When DySBr [Pmmn, No. 59] is calculated with r2SCAN+D3(BJ), the largest atomic spin magnetic moment is 4.825 μ_B.

We ran HSE06 on Bi₅Al₂Ga₃ [C2, No. 5] and found that its calculated band-gap energy is 0.00 eV.

When TiBaAs₂ [P6₃/mmc, No. 194] (+2.4% (0001) biaxial strain) is calculated with HISS (remark: without LO-TO splitting), the highest phonon wavenumber at q = 0 (without LO–TO splitting) is 271 1/cm.

We ran rVV10 on galena (PbS) [Fm3̄m, No. 225] and found that its maximum zone-centre vibrational frequency of the computational cell is 117.9 1/cm.

When GeC [P42/mnm] is calculated with PBEsol, the atomic volume is 12.5 Å3/atom.

When NiMgP [P4/nmm, No. 129] is calculated with HSE06, the density of states within about 0.2 eV of the Fermi energy is 0.336 states/eV per atom.

When RuIr₂ [Immm, No. 71] is calculated with BEEF-vdW, the density of states within about 0.2 eV of the Fermi energy is 0.931 states/eV per atom and the mean magnitude of the group velocity on the Fermi surface is 5.593 10⁵ m/s.

When Ti₅Ag [P6̄m2, No. 187] is calculated with LDA, the density of states within about 0.2 eV of the Fermi energy is 1.133 states/eV per atom.

When NbK₂O₃F [I4mm, No. 107] is calculated with HSE06, the enthalpy of formation is -2.66 eV atom⁻¹.

We ran PBEsol on IrSiGe [Pmn2₁, No. 31] and found that its atomic volume is 16.1 Å3/atom.

When Hf₂Ge [I4/mcm, No. 140] (+1.5% [100] uniaxial strain) is calculated with r2SCAN+SOC, the strain energy Es is 3.034 meV per atom and the uniaxial stress (+ tensile, − compressive) is 3.381 GPa.

We ran HISS+SOC on Y₂SrP [R3̄m, No. 166] and found that its density of states within about 0.2 eV of the Fermi energy is 0.829 states/eV per atom and its mean magnitude of the group velocity on the Fermi surface is 2.924 10⁵ m/s.

When Rb₂CN₂ [C2/m, No. 12] is calculated with MS0 (remark: doubtful), the directionally averaged hole effective mass (harmonic mean) is 2.666 m0.

We ran WC on Nb₂Hf [P6̄2m, No. 189] (remark: doubtful: it includes the strain energy of another functional's geometry) and found that its enthalpy of formation is 0.27 eV atom⁻¹.

When ZnCdMgSeS₂ [C2, No. 5] is calculated with r2SCAN-L (remark: doubtful: it includes the strain energy of another functional's geometry), the excess enthalpy over a mechanical mixture of Imm2 MgCdZnS₃ and Imm2 MgCdZnSe₃ is 1.582 meV per atom.

When Al₆Cu₃ScHf₂ [C2/m, No. 12] is calculated with r2SCAN, the Hf–neighbour distance averaged over the 12 closest atoms is 2.824 Å and the Sc–neighbour distance averaged over the 12 closest atoms is 2.825 Å.